Calculated properties

r²SCAN gives Mg in solid solution in VN (vanadium nitride) (space group No. 187) (chemical potentials bounded by the elemental phases or spontaneous vacancy formation, competing compounds not considered) (remark: not checked against measurements; a structure wasn't relaxed in its final electronic state) an equilibrium activation energy of diffusion as an interstitial, from its most stable site (V-rich) of 8.62 eV and an equilibrium activation energy of diffusion as an interstitial, from its most stable site (N-rich) of 11.33 eV.